Computed values

According to RPBE, Ta substituting for W at the (211) twin boundary in C11b WSi2 (one solute atom per 0.85 nm²) (remark: not checked against measurements) has an effect of solute on work of separation, per solute atom, Rice-Wang (positive = cohesion-enhancing, negative = embrittling), ground-state solute site on either fracture surface of 0.22 eV.
At the PBEsol on r²SCAN geometries level, an extra Sc atom in amorphous sp²-bonded BN (Fermi level at mid-gap) (remark: not checked against measurements; the glass is a bond-switching model; the guest binds to a flaw of the glass in some cells; an electronic state is unsure) shows a charge state with the lowest formation energy of 1 e.
According to RPBE on r²SCAN geometries, a rhodium dopant on a molybdenum site in trimolybdenum silicide (space group No. 223) (element-rich limits at μ_i = μ_i(pure element) or where a vacancy formation energy reaches zero, other compounds neglected) (remark: not checked against measurements) has a heat of solution of bulk rhodium at the Mo-rich limit of 0.63 eV and a heat of solution of bulk rhodium at the Si-rich limit of 0.22 eV.
According to harmonic transition-state theory on rev-vdW-DF2, the reaction CHCHCCCH* → C2H2* + CHCC* on Co/Si-terminated CoSi2(110) (remark: this method missed its lab check on barriers; the surface itself rearranges) has a log10(k_f/s⁻¹) at 200 °C of -2.1, a log10(k_f/s⁻¹) at 300 °C of 0.7 and a log10(k_f/s⁻¹) at 400 °C of 2.6.
According to RPBE//rev-vdW-DF2, H loss from cyclo[CH2CH2CH2CH2CH2CH]* to the surface, giving cyclo[CH2CH2CH2CH2CHCH]* + H*, on Si/Ti-terminated Ti5Si3(0001) (remark: the program warned about an electronic state) has an E_a from the adsorbed reactant of 1.07 eV.
According to ωB97X-D3(BJ), the reactant complex of the gas-phase insertion MoHCp(CO)3 + SiF2 → Mo(SiHF2)Cp(CO)3 (singlet spin state) has a Mo–H separation for the bond that undergoes scission in the reaction of 1.73 Å, a MBO of the Mo–H bond that breaks in the reaction of 0.62, a separation of the molybdenum and silicon atoms between which the reaction forms a bond of 3.58 Å, a Mo-Si MBO (bond formed on reaction) of 0.17, a separation of the silicon and hydrogen atoms between which the reaction forms a bond of 2.00 Å and a Si-H MBO (bond formed on reaction) of 0.25.
At the rev-vdW-DF2 level, N2H4* → 2 NH2* on Cl-precovered Ir(111) (7.8 Cl/nm²) (in-plane cell area 1.03 nm²) (remark: not checked against measurements; the layer rearranges into a higher form than its reference, and a lower one may exist; the search may have missed a lower arrangement of the layer) shows a reaction energy E_rxn, non-interacting separate adsorbates of 0.36 eV.
According to r²SCAN ΔSCF, an O atom (bonded to 2 Al at 1.74 to 1.75 Å and 1 Pt at 2.07 Å; 1.9 Å into the amorphous Al2O3 from the electrode's outer plane) in a stack of amorphous Al2O3 between Pt(111) electrodes (remark: atoms' shifts narrowly missed their lab check; one small model of the interface; the shift's zero is unsure by a few tenths of an eV) has a ΔBE(O 1s) vs. the mean in amorphous Al2O3 at 3–5.5 Å from the metal of -0.98 eV.
According to r2SCAN, a platinum dopant on a zirconium site in m-zirconium oxide (M_tot = 1 μ_B at q = -3, M_tot = 0 μ_B at q = -4, metastable state at q = -3) (remark: it has rearranged away from the named sites; one charge is never the lowest (negative U)) has a configuration-coordinate difference ΔQ between the q = -3 and q = -4 equilibrium geometries of 5.02 amu^½ Å and a maximum atomic displacement between charge states -3 and -4 of 0.36 Å.
At the RPBE on rescaled r²SCAN geometries level, interstitial carbon in palladium silicide (space group No. 189) (C at the most stable site, with 2 Si and 3 Pd neighbors, relative to diamond) (remark: not checked against measurements) shows a solution energy without ZPE correction of 2.40 eV.
At the r²SCAN on r²SCAN+rVV10 geometries level, a surface Pt atom (bonded to 9 Pt, and to In of the adsorbate; level with the adsorbate-free surface's top heavy atom; one of 3 alike) beside reacted InMe3 (split into CH3In (on Pt) and 2 × CH3 (on Pt)) on clean (111) surface of platinum (coverage 0.94 × 10¹⁴ cm⁻²) (remark: other products may be lower) shows a ground-state Bader charge of Pt of -0.22 e, a Bader charge on Pt in the core-hole state, including the charge of the hole of -0.13 e and a full span of initial-state Pt 4f7/2 XPS shifts within the set of like atoms (highest − lowest) of 0.07 eV.
According to transition-state theory on rev-vdW-DF2//r²SCAN+rVV10, the reaction W(CO)6 → W(CO)5* + CO* (dissociative adsorption) on adsorbate-free Au(111) (A = 1.16 nm² per surface cell) (remark: r2SCAN+rVV10 missed its lab check on barriers; a barrierless path may exist) has a base-10 logarithm of the rate constant (s⁻¹) at 300 °C, with the adsorbed state as the initial state of 4.9 and a base-10 logarithm of the rate constant (s⁻¹) at 400 °C, with the adsorbed state as the initial state of 5.9.
According to PBE0-D3(BJ) on r²SCAN+rVV10 geometries, the reaction Sn-O + H2O → Sn-OH + H-O of one molecule with one Sn-O bond in SnO2 glass (one bond selected for low E_TS, r = 1.93 Å, CN(attacked Sn) = 5 O, CN(leaving O) = 2 Sn, θ(Sn–O–Sn) = 128°) (remark: not checked against measurements; a learned potential made the glass; the search is unsure in glasses with a metal) has an initial-state energy (molecule next to the bond) referenced to the free gas and the bare glass of -0.55 eV.
At the r2SCAN level, a defect pair of a substitutional carbon atom and a substitutional zinc atom in silicon-I (global-minimum configuration found for each charge state) (remark: the spin is unsure) shows an acceptor ionization energy (1-/0) of 0.17 eV, a pressure coefficient of the (0/-1) transition level relative to the valence band maximum of -6 meV/GPa and a pressure coefficient of E_C − ε(0/-1) of -12 meV/GPa.
According to r2SCAN, grain boundary diffusion of Ti along the Σ5 (210)[001] symmetric tilt grain boundary in fcc Rh (remark: this method missed its lab check) has a segregation energy from the Rh lattice interior, most stable bulk site as reference (negative = stable segregation) of -0.07 eV.
According to PBEsol, Ta at the Rh/TiN coincidence phase boundary with (111) planes facing each other and N-terminated TiN (1.00 nm² of interface per solute atom, surface cell ratio 16:13, relative rotation 13.9°, residual TiN strain -0.4% / -0.4%) (remark: the same calculation in r2SCAN missed its lab check; an idealized interface, with no sites tried inside the TiN) has a Rice-Wang change in work of separation per solute atom, solute on the TiN fracture surface (negative if embrittling) of 0.42 eV.
At the HSE06 level, a defect pair of a calcium dopant on an aluminum site and a zinc dopant on an aluminum site in wurtzite aluminum nitride (global-minimum configuration found for each charge state) (remark: not checked against measurements) shows a formation energy relative to the unstrained crystal at -1.5% hydrostatic volume strain, defect charge 0 of 312 meV, a formation energy relative to the unstrained crystal at +1.5% hydrostatic volume strain, defect charge 0 of -309 meV, a change in defect formation energy at -2% biaxial strain in the (001) plane for charge state 0 of 703 meV, a change in defect formation energy at +2% biaxial strain in the (001) plane for charge state 0 of -776 meV, a formation enthalpy change of the defect in charge state 0 with uniaxial loading along [100] to -1% strain, preferred orientation of 124 meV and a formation enthalpy change of the defect in charge state 0 with uniaxial loading along [100] to +1% strain, preferred orientation of -140 meV.
According to PBEsol on HSE06 geometries, a manganese dopant on a titanium site in tetragonal strontium titanium oxide (charge state 0, total spin 3/2, approximate point group C1) (remark: some of the distortion may be the host's own; its structure isn't quite that of the measured centre) has a summed spin population Σρ(Mn) of 2.58 electrons, a summed spin population Σρ(O) of 0.34 electrons, a summed spin population Σρ(Sr) of 0.02 electrons and a summed spin population Σρ(Ti) of 0.05 electrons.
At the harmonic transition-state theory on optB88-vdW//rev-vdW-DF2 level, the loss of one F atom from adsorbed RuOF4 to the Ru(0001) surface, leaving RuOF3* and F*, at a C2H5 precoverage of 4.9 per nm² (in-plane cell area 1.02 nm²) (remark: the same calculation in rev-vdW-DF2 missed its lab check on clean surfaces' barriers; the layer has a lower arrangement that the search missed; the layer rearranges into a higher form than its reference, and a lower one may exist; the search may have missed a lower arrangement of the layer; the barrier may be far too high, as the top wasn't joined to the reactant; any barrier to entering the layer is left out; no saddle, as the path falls straight to the products; may be too fast, as any rise to the separated fragments isn't counted) shows a log₁₀ of the reaction probability per gas-surface collision at 300 °C, without blocking by the layer of 0.0.
According to r²SCAN+rVV10, the reaction H(g) + Cl* → HCl(g) (abstraction by a radical) at a surface C atom on diamond(001)-2×1 with H on all other surface sites (neighbouring C site occupied by H, cell area 1.01 nm²) (remark: this method missed its lab check on barriers) has an E_a (relative to the adsorbed state) of 0.10 eV, a ΔE_TS with reactants at infinite separation as reference of 0.01 eV, a backward barrier from the adsorbed products of 0.88 eV and an E_a,overall incl. desorption (largest energy increase from any state to a later one) of 0.18 eV.
At the r2SCAN level, an In atom (bonded to 4 O; 3.06 Å from the defect) at an O vacancy (charge +2; the missing O was bonded to 2 In and 1 Ga; nearest metals Ga at 2.1 Å, In at 2.5 Å, In at 2.7 Å, In at 3.1 Å and In at 3.2 Å) in indium gallium oxide (amorphous, 3 In per 1 Ga) (remark: such values missed their lab check, which had only other elements; a learned potential made the glass) shows a C_Q(¹¹⁵In) of -226 MHz and an EFG asymmetry parameter η of 0.27.
According to HISS, a titanium dopant on a gallium site in CuAu-I ordered In0.5Ga0.5As (space group No. 115) (net magnetization 0 μB (q = +1), 1 μB (q = 0)) (remark: a lower electronic state was found; one charge would lose its carrier to a band; such values missed their lab check) has a Franck–Condon shift d_FC in charge state +1, from the geometry of charge state 0 of 0.19 eV, an electron–phonon coupling strength (Huang–Rhys factor) in charge state +1, from the geometry of charge state 0 of 8.7, an accepting-mode phonon energy ħΩ for charge state +1, along the +1/0 configuration coordinate of 21 meV, a Franck–Condon shift d_FC in charge state 0, from the geometry of charge state +1 of 0.20 eV, an electron–phonon coupling strength (Huang–Rhys factor) in charge state 0, from the geometry of charge state +1 of 9.0 and an accepting-mode phonon energy ħΩ for charge state 0, along the +1/0 configuration coordinate of 21 meV.
According to r²SCAN on r²SCAN+rVV10 geometries, the reaction Si-O + NH3 → Si-NH2 + H-O of one molecule with one Si-O bond in ZrSiO4 glass (one typical bond, r(Si–O) = 1.68 Å, CN(attacked Si) = 4 O, CN(leaving O) = 2 Si + 1 Zr, θ at O = 87°, 123° relative to the bond) (remark: barely checked against measurements; a learned potential made the glass; other bonds change too; probably about 0.2 eV too low, to judge by coupled cluster on molecules; the search is unsure in glasses with a metal; the highest of 3 saddles; includes the molecule's move from another atom, where it may react more easily; a higher saddle may lie on the way) has an E_TS − E(lowest state of the molecule beside the bond) of 2.50 eV.
At the HSE06 level, B on Mg's site next to B on Mg's site in MgO (space group Fm-3m) (charge +1, spin 1/2, about C2 symmetry, nucleus: O with 6 Mg at 2.01 to 2.13 Å, 4.05 Å from the atom with the most spin, mean of 2 alike) (remark: this charge is never the stable one) shows an isotropic part of the ¹⁷O hyperfine tensor of -1.20 MHz, an axial component of the ¹⁷O hyperfine tensor, (A∥ − A_iso)/2 of -0.34 MHz, a C_Q(¹⁷O) of -0.27 MHz, an EFG asymmetry parameter η of 0.59, an atomic spin population (Voronoi partitioning) of 0.002 electrons and a p-orbital spin population in the atom's PAW sphere of 0.001 electrons.
At the optB88-vdW//rev-vdW-DF2 level, the reaction MoO2Br2(g) + 3/2 Si2Cl6(g) + 13/2 H2(g) → MoSi2(s) + SiBr2(g) + 9 HCl(g) + 2 H2O(g) (remark: this method missed its lab check, putting depositions too far uphill) shows a reaction energy from total electronic energies of 6.70 eV, a reaction free energy ΔG(T = 200 °C, p_i = 1 bar for each gas) of 4.62 eV, a reaction free energy ΔG(T = 300 °C, p_i = 1 bar for each gas) of 4.13 eV and a reaction free energy ΔG(T = 400 °C, p_i = 1 bar for each gas) of 3.65 eV.
According to r²SCAN+rVV10//rev-vdW-DF2, the reaction ZrCpCl3* → ZrCpCl2* + Cl* on Si-terminated ZrSi2(021) (axes c < a < b) (remark: the same calculation in rev-vdW-DF2 missed its lab check; the barrier may be too low, as DFT didn't follow the whole path) has an E_a from the adsorbed reactant of 0.12 eV and an E_a,app (from the gas-phase reactant) of -1.42 eV.
According to RPBE ΔSCF on r²SCAN+rVV10 geometries, an O atom (bonded to C and Al, and to W of the surface) of intact adsorbed AlMe2(OiPr) on clean (110) surface of tungsten (coverage 0.88 × 10¹⁴ cm⁻²) (remark: its lab check passed, but had no case like this; at best metastable, as a reacted form is lower) has an O 1s core-level binding energy relative to E_F (calibrated against one experimental peak) of 531.67 eV.
According to HSE06, a vanadium dopant on a boron site in cubic boron arsenide (space group No. 216) (remark: this method missed its lab check) has a maximum stable charge state of 1 e and a q_min (lowest stable charge state) of -1 e.
According to r²SCAN-D4//ωB97X-D3(BJ), the gas-phase dissociative ionization e⁻ + Y(NMe2)2(OH) → Y(NMe2)2 + OH⁺ + 2 e⁻ (remark: not checked against measurements) has an E_th (thermochemical, 0 K) of 18.19 eV.
According to ωB97X-D3(BJ), the gas-phase reaction Rh(CH2CHCH2)(CO)2 + HBr → RhBr(CO)2 + CH3CHCH2 has a d(Rh–Br) of the new bond in the first product of 2.37 Å, a Rh–Br Mayer bond order in the first product (new bond) of 0.84, a first product's Hirshfeld charge on rhodium of 0.24 e, a H-C distance (new bond, second product) of 1.10 Å and a Mayer bond order (MBO) of the newly formed H–C bond in the second product of 0.96.
According to r²SCAN+rVV10, an In adatom on Al(110) (remark: this method missed its lab check on barriers) has a lowest-barrier direction's hop activation energy of 0.421 eV, a ΔE_hop, second easiest direction of 0.705 eV and an activation barrier for atomic exchange between the adatom and the surface layer of 0.613 eV.
At the PBEsol level, Mg and Zr co-doped wurtzite AlN (16.7% and 16.7% of cation sites, respectively) ((0001) film, 0% biaxial strain, one Al32Mg8Zr8N48 SQS, lowest-barrier unconstrained switching path found, 48 f.u.) (remark: not checked against measurements) shows a polarization switching barrier of 60.1 meV per formula unit.